Computed values

According to DFT (PBE), TiO2 (titania) (P3_121) (+2% biaxial strain in the (0001) plane) has a computed band gap of 3.39 eV. Experiment gives unstrained TiO2 (phase not stated) a band gap of 3.2 eV (pure). At the PBE0 level, ZnCdTe2 (P-4m2) (+2.4% biaxial strain in the (001) plane) shows a computed band gap of 2.54 eV.